Calculated properties

According to DFT-r2SCAN, RbBaScWO6 in F-43m has an E_f of -2.97 eV atom⁻¹.

According to DFT-r2SCAN, AcAsS in Pnma has an E_f of -1.88 eV atom⁻¹.

According to DFT-PBEsol, NaHf2Nb2Ge2O in P4/nmm has an E_f of -1.01 eV atom⁻¹.

At the r²SCAN+rVV10 level, Hg10GeTcSe4S8 in P1 shows an E_f of -0.12 eV atom⁻¹.

According to r²SCAN+rVV10, GdW3(N3)24 in P3 has an E_f of 0.55 eV atom⁻¹.

According to DFT-r2SCAN, ScTi6Ru7 in R-3 has an E_f of -0.81 eV atom⁻¹.

According to r²SCAN+U, CuMnVO4 in P-1 has an E_f of -1.90 eV atom⁻¹.

According to DFT-r2SCAN, GdCu8Mg3InSi3Te4Se12 in Pm has an E_f of -0.61 eV atom⁻¹.

At the r²SCAN+D4 level, La3GeTe2 in Fddd shows an E_f of -1.66 eV atom⁻¹.

At the DFT-r2SCAN level, BiSbO3 in P2_12_12 shows an E_f of -1.35 eV atom⁻¹.

According to DFT-r2SCAN, Ta6Au3N2 in P6_3/mcm has an E_f of -0.50 eV atom⁻¹.

According to DFT-r2SCAN, Hf15PtGe16 in Cm has an E_f of -0.62 eV atom⁻¹.